crystal	system	theory	remark	core-level Cu 2p3/2 binding energy (from the Fermi level, calibrated to one measured line) [eV]	core-level Cu 2p3/2 binding-energy shift (relative to the substrate's own line) [eV]
bare Cu(111) surface	surface Cu atom (bonded to 9 Cu, and to Ta of the adsorbate; 0.1 Å above the adsorbate-free surface's top heavy atom) beside the adsorbed product of the step Ta(NMe2)5 → Ta(NMe2)4* + NMe2*, coverage 1.14 per nm²	PBEsol ΔSCF on r2SCAN+rVV10 geometries	its lab check passed, but had no case like this; the product may have lower forms	932.55	-0.26